Computed values

Formula  System  Theory  Remark  ¹⁷O C_Q [MHz]
a-InGaZnO4 at a low density of 5.24 g/cm³  O atom (bonded to 2 In and 2 Zn; 3.83 Å from the defect) at an O vacancy (charge +2; the missing O was bonded to 1 In, 1 Ga and 1 Zn; nearest metals Zn at 2.2 Å, Ga at 3.0 Å, Zn at 3.4 Å, In at 3.4 Å and Zn at 3.4 Å)  LAK on r2SCAN geometries  such values missed their lab check; a learned potential made the glass; the structure isn't a minimum in HSE06; includes a lasting rearrangement of the glass  2.40